| Compound | Space group | System | Functional | Remark | Static relative permittivity | experimental value |
|---|---|---|---|---|---|---|
| tetragonal Ge₂CO₂ | I4̄m2, #119 | (001) biaxial strain, ε_∥ = -3%, ε_⊥ = 0 | PBE+D3(BJ) | - | 9.0 | - |
| CdZnS2 | P3m1 | +2% biaxial strain in the (0001) plane | GGA-PBEsol | - | 9.8 | - |
| trigonal AlAgS₂ | P3m1, #156 | [11̄00] axis strained uniaxially by -1% | GGA-PBEsol | - | 20.0 | - |
| cubic SnSiO₄ | F4̄3m, #216 | - | GGA-PBE | - | 4.5 | - |
| tetragonal K₂HF | P4/mmm, #123 | (110) biaxial strain, ε_∥ = +3%, ε_⊥ = 0 | GGA-PBEsol | - | 9.4 | - |
| 2H-SiC | P63mc | +0.75% biaxial strain in the (10-10) plane | GGA-PBEsol | - | 10.7 | unstrained SiC (4H, P63mc): static permittivity 9.76 |
| rhombohedral BiLi₆KO₆ | R3̄m, #166 | - | GGA-PBE | - | 10.8 | - |
| MgZnW2O8 | P2 | +3% biaxial strain in the (001) plane, other dimensions held | GGA-PBE | - | 20.9 | - |
| chernovite (YAsO₄) | - | [100] axis strained uniaxially by +0.8% | GGA-PBE | - | 10.4 | - |
| monoclinic AlGa₃P₂As₂ | Cm, #8 | [001] axis strained uniaxially by +1.5% | GGA-PBE | doubtful | 13.8 | - |
| SrMg2As2 | P-3m1 | - | GGA-PBE | - | 15.5 | - |
| wurtzite ZnS | P6₃mc, #186 | +1% axial strain along [0001] at fixed cross-section | GGA-PBE | - | 9.4 | unstrained ZnS (phase not stated): static permittivity 8.7 (polycrystal, 298 K, DC) |